Simulation summary

formula  system  theory  remark  result
a-In-Ga-O (cation ratio In:Ga = 1:2)  O atom (bonded to 3 In at 2.10 to 2.11 Å), defect-free, quenched sample 6  r2SCAN with semicore states  such values missed their lab check; a learned potential made the glass  ¹⁷O C_Q 2.99 MHz
amorphous indium gallium zinc oxide with an atomic ratio of In:Ga:Zn = 4:1:1  O atom (bonded to 1 In, 1 Ga and 1 Zn at 1.80 to 2.15 Å), defect-free, quenched sample 6  LAK on r2SCAN geometries  such values missed their lab check; a learned potential made the glass  ¹⁷O C_Q 5.37 MHz
amorphous In-Ga-Zn oxide (In:Ga:Zn = 1:4:1)  O atom (bonded to 4 Ga; 3.62 Å from the defect) at interstitial H (charge +1; as a hydroxyl; nearest metals Ga at 2.4 Å, Ga at 2.4 Å, Ga at 2.8 Å, Zn at 3.0 Å and Ga at 3.1 Å)  HSE06 on r2SCAN geometries  such values missed their lab check; a learned potential made the glass  ¹⁷O C_Q 3.16 MHz
a-Ga-Zn-O (cation ratio Ga:Zn = 5:1)  O atom (bonded to 3 Ga at 1.85 to 1.96 Å), defect-free, quenched sample 4  r2SCAN with semicore states  such values missed their lab check; a learned potential made the glass  ¹⁷O C_Q 5.13 MHz
a-Ga-Zn-O (cation ratio Ga:Zn = 2:1)  O atom (bonded to 2 Ga; 3.54 Å from the defect) at an O vacancy holding two H (charge +2; as one H on metal and a hydroxyl; the missing O was bonded to 2 Ga and 1 Zn; nearest metals Ga at 1.8 Å, Ga at 1.9 Å, Zn at 3.2 Å, Ga at 3.4 Å and Ga at 3.5 Å)  HSE06 on r2SCAN geometries  such values missed their lab check; a learned potential made the glass  ¹⁷O C_Q -5.07 MHz
a-In-Zn-O (cation ratio In:Zn = 2:1)  O atom (bonded to 3 In at 2.03 to 2.20 Å), defect-free, quenched sample 5  LAK on r2SCAN geometries  such values missed their lab check; a learned potential made the glass  ¹⁷O C_Q 3.34 MHz
amorphous indium gallium zinc oxide with an atomic ratio of In:Ga:Zn = 1:1:4  O atom (bonded to 1 In and 3 Zn at 1.93 to 2.46 Å), defect-free, quenched sample 5  r2SCAN with semicore states  such values missed their lab check; a learned potential made the glass  ¹⁷O C_Q -1.37 MHz
amorphous indium gallium zinc oxide with an atomic ratio of In:Ga:Zn = 2:3:1  O atom (bonded to 1 In and 2 Ga; to 2 In and 2 Ga without the defect; 2.82 Å from the defect) at an O vacancy holding two H (charge +2; as one H on metal and a hydroxyl; the missing O was bonded to 1 In and 2 Ga; nearest metals Ga at 1.8 Å, In at 2.2 Å, Ga at 2.5 Å, Ga at 3.4 Å and Ga at 3.8 Å)  r2SCAN  such values missed their lab check; a learned potential made the glass; the sign means little, as η is near 1  ¹⁷O C_Q 5.23 MHz; ηQ 0.94
amorphous In-Zn oxide (In:Zn = 1:3)  O atom (bonded to 1 In and 3 Zn; 3.41 Å from the defect) at interstitial H (charge -1; as H on metal; nearest metals Zn at 1.6 Å, Zn at 1.7 Å, In at 3.0 Å, Zn at 3.0 Å and In at 3.1 Å)  LAK on r2SCAN geometries  such values missed their lab check; a learned potential made the glass; the structure isn't a minimum in HSE06; usually not the lowest form at this charge  ¹⁷O C_Q 1.84 MHz
a-Ga-Zn-O (cation ratio Ga:Zn = 1:2)  O atom (bonded to 1 Ga and 3 Zn; 3.49 Å from the defect) at an O vacancy (charge +2; the missing O was bonded to 2 Ga and 1 Zn; nearest metals Zn at 2.8 Å, Ga at 2.9 Å, Ga at 3.0 Å, Zn at 3.0 Å and Ga at 3.3 Å)  HSE06 on r2SCAN geometries  such values missed their lab check; a learned potential made the glass; includes a lasting rearrangement of the glass  ¹⁷O C_Q 2.30 MHz
amorphous Ga-Zn oxide (Ga:Zn = 1:5)  O atom (bonded to 2 Ga and 1 Zn; 2.55 Å from the defect) at an O vacancy with one H 2.5 Å away (charge -1; as H on metal; the missing O was bonded to 1 Ga and 3 Zn; the metals nearest to the vacant site are Ga at 1.6 Å, Zn at 1.6 Å, Zn at 1.7 Å, Zn at 2.5 Å and Ga at 3.2 Å)  r2SCAN  such values missed their lab check; a learned potential made the glass; metals trap two of the electrons, and in HSE06 such forms are almost never as stable as charge +1  ¹⁷O C_Q 5.36 MHz; ηQ 0.62
amorphous indium gallium zinc oxide with an atomic ratio of In:Ga:Zn = 2:1:3  O atom (bonded to 1 In and 3 Zn; 2.82 Å from the defect) at an O vacancy (charge +2; the missing O was bonded to 1 In and 3 Zn; nearest metals Zn at 1.9 Å, Zn at 2.1 Å, In at 2.5 Å, Zn at 2.6 Å and Zn at 3.1 Å)  r2SCAN  such values missed their lab check; a learned potential made the glass  ¹⁷O C_Q -1.66 MHz; ηQ 0.48
amorphous indium gallium zinc oxide with an atomic ratio of In:Ga:Zn = 3:2:1  O atom (bonded to 1 In, 1 Ga and 2 Zn; to 1 Ga and 2 Zn without the defect; 2.80 Å from the defect) at an O vacancy with two H 2.1 and 4.1 Å away (charge +2; as one H on metal and a hydroxyl; the missing O was bonded to 1 In and 2 Ga; the metals nearest to the vacant site are Ga at 2.4 Å, In at 2.5 Å, Ga at 2.6 Å, In at 3.2 Å and In at 3.3 Å)  HSE06 on r2SCAN geometries  such values missed their lab check; a learned potential made the glass  ¹⁷O C_Q -1.48 MHz
amorphous In-Ga-Zn oxide (In:Ga:Zn = 1:3:6)  O atom (bonded to 1 In, 1 Ga and 2 Zn; 3.52 Å from the defect) (the higher in coupling of 2 such) at interstitial H (charge +1; as a hydroxyl; nearest metals Ga at 2.4 Å, Ga at 2.5 Å, Zn at 2.8 Å, In at 3.4 Å and Zn at 3.5 Å)  LAK on r2SCAN geometries  such values missed their lab check; a learned potential made the glass  ¹⁷O C_Q -1.91 MHz
low-density amorphous InGaZnO4 (4.75 g/cm³)  O atom (bonded to 2 In and 1 Ga; to 2 In and 1 Zn without the defect; 2.35 Å from the defect) at an O vacancy with one H 4.3 Å away (charge +1; as H on metal; the missing O was bonded to 2 In and 1 Ga; the metals nearest to the vacant site are Ga at 1.9 Å, In at 2.4 Å, In at 2.9 Å, Zn at 3.3 Å and Zn at 4.0 Å)  LAK on r2SCAN geometries  such values missed their lab check; a learned potential made the glass  ¹⁷O C_Q 5.37 MHz
a-In-Zn-O (cation ratio In:Zn = 1:2)  O atom (bonded to 1 In and 3 Zn at 1.97 to 2.44 Å), defect-free, quenched sample 3  r2SCAN with semicore states  such values missed their lab check; a learned potential made the glass  ¹⁷O C_Q 2.68 MHz
amorphous indium gallium zinc oxide with an atomic ratio of In:Ga:Zn = 1:2:1  O atom (bonded to 2 Ga and 1 Zn; 3.58 Å from the defect) at interstitial H (charge +1; as a hydroxyl; nearest metals Zn at 2.3 Å, In at 2.4 Å, Ga at 2.6 Å, In at 2.6 Å and Ga at 2.8 Å)  r2SCAN  such values missed their lab check; a learned potential made the glass  ¹⁷O C_Q 5.87 MHz; ηQ 0.80
a-In-Ga-O (cation ratio In:Ga = 2:1)  O atom (bonded to 3 In; 2.76 Å from the defect) at two interstitial H from a split H2 (charge 0; as one H on metal and a hydroxyl; the metals nearest to either H are In at 1.8 Å, Ga at 2.6 Å, In at 2.7 Å, In at 2.7 Å and In at 2.8 Å)  r2SCAN  such values missed their lab check; a learned potential made the glass  ¹⁷O C_Q 5.07 MHz; ηQ 0.55
a-Ga-Zn-O (cation ratio Ga:Zn = 1:1)  O atom (bonded to 1 Ga and 3 Zn; to 2 Ga and 1 Zn without the defect; 3.22 Å from the defect) at interstitial H (charge -1; as a hydroxyl; nearest metals Zn at 2.4 Å, Ga at 2.5 Å, Ga at 2.6 Å, Zn at 2.7 Å and Ga at 3.0 Å)  HSE06 on r2SCAN geometries  such values missed their lab check; a learned potential made the glass; metals trap two of the electrons; includes a lasting rearrangement of the glass  ¹⁷O C_Q 3.50 MHz
amorphous indium gallium zinc oxide with an atomic ratio of In:Ga:Zn = 5:1:6  O atom (bonded to 2 In and 2 Ga at 1.87 to 2.40 Å), defect-free, quenched sample 6  LAK on r2SCAN geometries  such values missed their lab check; a learned potential made the glass  ¹⁷O C_Q 2.92 MHz
amorphous indium gallium zinc oxide with an atomic ratio of In:Ga:Zn = 3:1:1  O atom (bonded to 3 In and 1 Zn; 2.98 Å from the defect) at an O vacancy with one H 3.4 Å away (charge -1; as H on metal; the missing O was bonded to 2 In, 1 Ga and 1 Zn; the metals nearest to the vacant site are In at 1.9 Å, In at 1.9 Å, In at 2.5 Å, Zn at 2.5 Å and Ga at 3.3 Å)  HSE06 on r2SCAN geometries  such values missed their lab check; a learned potential made the glass; metals trap two of the electrons, and in HSE06 such forms are almost never as stable as charge +1  ¹⁷O C_Q 2.38 MHz
a-In-Zn-O (cation ratio In:Zn = 5:1)  O atom (bonded to 3 In and 1 Zn at 1.98 to 2.25 Å), defect-free, quenched sample 7  LAK on r2SCAN geometries  such values missed their lab check; a learned potential made the glass  ¹⁷O C_Q 1.60 MHz
amorphous In-Ga-Zn oxide (In:Ga:Zn = 1:1:2)  O atom (of a hydroxyl; neighbours Zn at 1.90 Å (which has 4 O), Zn at 2.03 Å (4 O), Zn at 2.19 Å (4 O); H at 1.001 Å; 1.0 Å from the defect) at interstitial H (charge -1; as a hydroxyl; nearest metals Zn at 2.4 Å, Zn at 2.5 Å, Zn at 2.6 Å, Zn at 2.7 Å and In at 2.8 Å)  LAK on r2SCAN geometries  such values missed their lab check; a learned potential made the glass; it may ionize in a larger cell; metals trap two of the electrons, and in HSE06 such forms are almost never as stable as charge +1; the sign means little, as η is near 1  ¹⁷O C_Q -4.54 MHz; ηQ 0.92
amorphous In-Zn oxide (In:Zn = 1:1)  O atom (bonded to 1 In and 3 Zn; 3.45 Å from the defect) at an O vacancy (charge +2; the missing O was bonded to 1 In and 2 Zn; nearest metals Zn at 2.0 Å, Zn at 2.1 Å, In at 2.2 Å, Zn at 3.4 Å and Zn at 3.6 Å)  LAK on r2SCAN geometries  such values missed their lab check; a learned potential made the glass  ¹⁷O C_Q 2.57 MHz
amorphous In-Zn oxide (In:Zn = 1:5)  O atom (bonded to 1 In and 3 Zn; 3.98 Å from the defect) at interstitial H (charge -1; as H on metal; nearest metals In at 1.8 Å, Zn at 1.8 Å, Zn at 2.8 Å, Zn at 2.9 Å and Zn at 3.0 Å)  LAK on r2SCAN geometries  such values missed their lab check; a learned potential made the glass; usually not the lowest form at this charge  ¹⁷O C_Q -2.29 MHz
amorphous In-Ga oxide (In:Ga = 3:1)  O atom (bonded to 1 In and 2 Ga; 3.76 Å from the defect) at interstitial H (charge -1; as a hydroxyl; nearest metals In at 2.5 Å, Ga at 2.7 Å, In at 2.8 Å, In at 2.8 Å and In at 3.1 Å)  HSE06 on r2SCAN geometries  such values missed their lab check; a learned potential made the glass; metals trap two of the electrons, and in HSE06 such forms are almost never as stable as charge +1  ¹⁷O C_Q 4.84 MHz
amorphous Ga2O3  O atom (bonded to 3 Ga; 3.62 Å from the defect) at an O vacancy holding one H (charge +1; as H on metal; the missing O was bonded to 3 Ga; nearest metals Ga at 1.9 Å, Ga at 2.1 Å, Ga at 2.1 Å, Ga at 3.0 Å and Ga at 3.2 Å)  r2SCAN  such values missed their lab check; a learned potential made the glass  ¹⁷O C_Q 5.09 MHz; ηQ 0.21
amorphous In-Ga oxide (In:Ga = 1:5)  O atom (bonded to 3 Ga at 1.91 to 1.95 Å), defect-free, quenched sample 8  r2SCAN with semicore states  such values missed their lab check; a learned potential made the glass  ¹⁷O C_Q 6.06 MHz